{"formula": "orthorhombic Si₂CGe", "sg": "Pmn2₁, #31", "case": "B substituting for C (BC), 12.5% B substitution", "xc": "DFT-PBE", "lattice parameter a [Å]": 3.379, "unit-cell edge length b [Å]": 6.346, "cell length c [Å]": 5.694, "mean distance between the dopant and its 4 nearest neighbours [Å]": 2.036, "relative variation of the volume per atom [%]": 1.588}
{"formula": "triclinic Sn₃Se₂S₄", "sg": "P1̄, #2", "xc": "DFT (LDA)", "remark": "doubtful: it includes the strain energy of another functional's geometry", "formation enthalpy [eV per atom]": -0.46}
{"formula": "rhombohedral AlBSb₂", "sg": "R3m, #160", "case": "(112̄0)-oriented surface, 8.0 Å thick film", "xc": "DFT-r2SCAN", "electron affinity (EA) [eV]": 4.36}
{"formula": "L12 Pt₃Y", "sg": "Pm3̄m, #221", "xc": "DFT-PBEsol", "electronic DOS in a window of about ±0.4 eV centered on the Fermi energy [states/eV per atom]": 0.605}
{"formula": "monoclinic SnCd₄SiO₈", "sg": "C2/m, #12", "xc": "DFT-PBEsol", "ρ [g/cc]": 6.624, "average nearest-neighbour interatomic distance [Å]": 1.975, "lattice parameter a [Å]": 11.18, "unit-cell edge length b [Å]": 6.269, "cell length c [Å]": 6.183, "interaxial angle β in the conventional cell [°]": 123.1}
{"formula": "HfSiO4", "sg": "Pmn21", "case": "(100) surface, 6.0 Å film", "xc": "HSE06@PBE", "E_vac − E_VBM [eV]": 8.43}
{"formula": "hexagonal HgPbSeTe", "sg": "P6₃mc, #186", "case": "isolated sheet, 2-layer slab", "xc": "PBEsol+D3(BJ)", "cleavage energy Ecl [J/m²]": 0.60}
{"formula": "Ga4P3As", "sg": "Cm", "case": "Si substituting for P (site 1 of 3), 8.33% Si", "xc": "DFT-PBE", "lattice parameter a [Å]": 13.08, "unit-cell edge length b [Å]": 3.943, "cell length c [Å]": 6.807, "mean distance between the dopant and its 4 nearest neighbours [Å]": 2.392, "relative variation of the volume per atom [%]": 0.436}
{"formula": "CuInTe2", "sg": "P3m1", "xc": "DFT-PBE", "remark": "doubtful", "polycrystalline shear modulus in the Voigt-Reuss-Hill approximation [GPa]": 16.86, "modulus of elasticity (Hill average) [GPa]": 44.38, "second-order elastic constant C11 [GPa]": 66.26, "second-order elastic constant C12 [GPa]": 31.67, "second-order elastic constant C13 [GPa]": 20.91, "second-order elastic constant C33 [GPa]": 82.45, "experiment": "CuInTe2 (chalcopyrite, I-42d): Young's modulus = 64 GPa (ultrasound)"}
{"formula": "monoclinic MnPS₃ (manganese thiophosphate)", "sg": "C2/m, #12", "case": "isolated sheet, 2-layer slab", "xc": "rev-vdW-DF2", "remark": "not the ground state", "cleavage energy Ecl [J/m²]": 0.29}
{"formula": "trigonal NbTaN", "sg": "P3m1, #156", "case": "(112̄0)-oriented surface, 6.2 Å thick film", "xc": "PW91", "work function Φ [eV]": 3.10}
{"formula": "rhombohedral Cr2S3", "sg": "R-3", "case": "Br substituting for S, 1 in 18", "xc": "PET-OMat-S (machine-learned potential)", "energy of substitution [eV]": 0.27}